a free-standing (010) film of 6 cation layers cut from polar orthorhombic (Pca21) ZrO2, polar axis c, 2×1 cell, bare, doped with 1 Ge for Zr per 54 Å² cell, dopants in the second cation layer by r²SCAN+rVV10 (remark: this method missed its lab check) -> segregation energy from the film's middle (negative if favorable) -0.349 eV per Ge